{"formula": "Pd8Zr", "sg": "I4/mmm, #139", "xc": "MS-B86bl", "DOS within ~0.2 eV of E_F [states/eV per atom]": 0.930}
{"formula": "Cu2BaSe2", "sg": "Pnma, #62", "case": "+1.2% biaxial strain in the (001) plane", "xc": "GGA-PBEsol", "average electron effective mass [m0]": 0.13}
{"formula": "O", "sg": "I4/mmm", "case": "at 4 GPa, started as Fmmm", "xc": "PET-MAD-S 1.6 (machine-learned potential)", "remark": "doubtful: it includes the strain energy of another functional's geometry", "enthalpy relative to the I4/mmm phase [meV per atom]": -0.010}
{"formula": "Ga2Ni4YLa", "sg": "P-6m2, #187", "case": "+3.6% biaxial strain in the (0001) plane", "xc": "DFT-LDA", "volume per atom [Å³ per atom]": 16.8}
{"formula": "WV2C", "sg": "Cmcm", "case": "+2% uniaxial strain along [100]", "xc": "r²SCAN", "longest V–neighbour distance in the first coordination sphere [Å]": 2.405, "mean transverse normal strain [%]": -0.623}
{"formula": "Ba3SrNb2O9", "sg": "P-3m1", "case": "+2.4% uniaxial strain along [11-20], other dimensions held", "xc": "GGA-PBEsol", "remark": "doubtful: the result may have an error that comes from the set-up or the analysis", "average electron effective mass [m0]": 0.92}
{"formula": "Zr4HfN5", "sg": "I4/mmm, #139", "xc": "AM05", "DOS within ~0.2 eV of E_F [states/eV per atom]": 0.327}
{"formula": "GeSi5", "sg": "P2/c, #13", "case": "+1% biaxial strain in the (001) plane", "xc": "TPSSh", "computed min. direct gap [eV]": 0.932}
{"formula": "PbCs2F2Br4", "sg": "I4/mmm, #139", "xc": "r²SCAN", "average electron effective mass [m0]": 0.56}
{"formula": "GaInNa2Te4", "sg": "Pmm2, #25", "xc": "PBE0", "remark": "doubtful: it includes the strain energy of another functional's geometry", "E − E(I-42m ordering) [meV per atom]": 4.537}
{"formula": "L12 Pd3V", "xc": "MEAM (force field)", "remark": "without LO-TO splitting", "highest-frequency Γ mode without LO–TO splitting [cm^-1]": 256}
{"formula": "Mo3NbSSe7", "sg": "P3m1, #156", "case": "-1.6% biaxial strain in the (0001) plane", "xc": "r2SCAN+rVV10", "out-of-plane strain normal to (0001) [%]": 0.702}